Computed values

- Na4ThS4 (space group C2/m): r2SCAN + SOC valence spin splitting 0.00 meV, valence spin splitting coefficient α 0.00 eV Å, conduction spin splitting 0.00 meV, conduction spin splitting coefficient α 0.00 eV Å
- Pt(NH3)4Cl2·4NH3 (space group P2_1/c): DFT-HSE06 calculated least direct gap 5.48 eV, calculated band gap with spin-orbit coupling 5.16 eV, calculated least direct gap with spin-orbit coupling 5.16 eV
- C16H4N4Cl4 (space group P-1): DFT-HSE06 calculated band gap 2.2 eV
- BaRhF6 (space group R-3m): DFT-r2SCAN mean Bader charge (Ba) 1.79 e, mean Bader charge (Rh) 2.02 e, mean Bader charge (F) -0.63 e
- KLi4Cu3Cl12 (space group Im-3): DFT-r2SCAN volume 20 Å³ per atom
- CsLiPm2S4 (space group Cmcm): r2SCAN+rVV10 (remark: 4f levels left out) energy above hull 0.0 meV/atom, density 4.44 g/cm³
- Ca3NbPd12 (space group P4/mmm): DFT-r2SCAN wavelength (dip in reflectance) 420 nm, reflectance (dip in reflectance) 48 %
- Rb2KPb2F7 (space group C2/m): DFT-r2SCAN nearest neighbours (Pb–F) 2.30 Å, nearest neighbours (Rb–F) 2.70 Å, nearest neighbours (K–F) 2.81 Å
- plutonium(IV) selenite (Pu(SeO3)2) (space group P2_1/c): r2SCAN shifted to the HSE06 gap refractive index at long wavelengths 2.03, electronic permittivity 4.13, refractive index at 589 nm 2.12, birefringence at long wavelengths 0.086, birefringence at 589 nm 0.101, Abbe number 12
- Ba2Pt4Zn3Sn (space group P-4m2): DFT-r2SCAN resistivity times mean free path along worst axis 47.8 ×10⁻¹⁶ Ω m²
- SrTiSi2O7 (space group C2): DFT-r2SCAN quadrupole coupling size (Ti) 30.9 MHz, highest NQR line (Ti) 6.61 MHz, field gradient Vzz (Si) -3.10 ×10²¹ V/m², field gradient's asymmetry (Si) 0.69
- CsNa2CuO2 (space group Pnnm): DFT-r2SCAN distance to the next valence band 0.00 eV
- Na2BaPtH8 (space group P-3m1): DFT-r2SCAN field gradient Vzz (Na) -0.67 ×10²¹ V/m², field gradient's asymmetry (Na) 0.00, quadrupole coupling size (Na) 1.67 MHz, highest NQR line (Na) 0.837 MHz, field gradient Vzz (Ba) 7.84 ×10²¹ V/m², field gradient's asymmetry (Ba) 0.00
- Y2Ni4GeAs3 (space group P-4m2): DFT-r2SCAN permittivity at 633 nm (ε1) 2.3, permittivity at 633 nm (ε2) 16
- Zr3CN2 (space group P-3m1): DFT-r2SCAN resistivity times mean free path along worst axis 9.32 ×10⁻¹⁶ Ω m²
- CrFeRh2 (space group I-4m2): DFT-r2SCAN unscreened plasma energy of free electrons 3.88 eV, least unscreened plasma energy over polarisations 3.45 eV, lowest plasmon 9.78 eV, plasmonic quality −ε1/ε2 at 633 nm 0.11, sunlight absorbed by an opaque piece 35 %, daylight through a 10 nm film 13 %
- Ba2HgSbP (space group P2_1/m): r2SCAN+rVV10 formation energy -1.0 eV per atom
- Y2TiIr4Ga3 (space group P-4m2): DFT-r2SCAN mean Bader basin volume (Y) 15.3 Å³, mean Bader basin volume (Ti) 10.7 Å³, mean Bader basin volume (Ir) 24.7 Å³, mean Bader basin volume (Ga) 13.7 Å³
- MgRhSi3 (space group Imm2): DFT-r2SCAN electrons per atom (filled shells, Rh 4d) 8.6, band centre from the Fermi level (filled shells, Rh 4d) -3.69 eV, electrons per atom (filled shells, Si 3p) 2.9, band centre from the Fermi level (filled shells, Si 3p) -4.70 eV
- BaAg2InTe4 (space group I-42m): r2SCAN+rVV10 electrons per atom (filled shells, Ag 4d) 9.8, band centre from the Fermi level (filled shells, Ag 4d) -4.23 eV, electrons per atom (filled shells, Ba 5p) 6.0, band centre from the Fermi level (filled shells, Ba 5p) -13.22 eV, electrons per atom (filled shells, In 5s) 1.1, band centre from the Fermi level (filled shells, In 5s) -6.10 eV
- MnSn2O6 (space group P42/mnm): r2SCAN+U formation energy -1.9 eV per atom
- Sc5HfCu6 (space group Cmmm): DFT-r2SCAN states at the Fermi level 0.59 per eV per atom
- C11H10Cl2N4OZn (space group Fdd2): r2SCAN+rVV10 electrons per atom (filled shells, Zn 3d) 10, band centre from the valence band top (filled shells, Zn 3d) -5.16 eV, electrons per atom (filled shells, C 2p) 2.7, band centre from the valence band top (filled shells, C 2p) -5.11 eV, electrons per atom (filled shells, O 2p) 4.7, band centre from the valence band top (filled shells, O 2p) -2.77 eV
- Y2MnPdC (space group P4/mmm): DFT-r2SCAN absorption of a small sphere in water (400 to 700 nm) 21 μm²/μm³, absorption of a small sphere in water (700 to 1350 nm) 6.8 μm²/μm³